Calculated properties

formula & space group & case & method & remark & result \\
\hline
Zr-N scission by OH⁻ at an oxidized Zr nitride surface (aqueous, cluster model ZrF$_{3}$-NH$_{2}$) & - & explicit solvation by 3 extra waters, 1 molar etchant, hydrolytic mechanism & ωB97M-V/SMD//B3LYP-D4 & this method missed its lab check; the change with temperature is unreliable; the metal has fewer neighbors than in many solids, so may react far more easily than its film; the metal may hold too few waters; ωB97M-V's barriers on metals are below measured ones & Gibbs energy barrier at 80 °C (largest rise from the reactants or any minimum reached first) 48.6 kJ/mol; log10 of the Eyring rate per bond in s⁻¹ (80 °C, 1 mol/L of etchant) 5.7 \\
beta-Ga2O3 & C2/m & C on O's site next to Ti on Ga's site, charge -1, on the O site with 4 Ga at 1.87 to 2.07 Å and the Ga site with 6 O at 1.94 to 2.07 Å, atom: Ti with 5 O at 1.91 to 2.22 Å and 1 C at 1.93 Å, part of the defect & r2SCAN ΔSCF & such values missed their lab check, which had only other elements; less sure, as charge may have moved towards the hole & core-level Ti 2p binding-energy shift (relative to Ti on Ga's site at charge +1) -2.52 eV; final-state (screening) part of the Ti 2p shift (relative to Ti on Ga's site at charge +1) -0.19 eV \\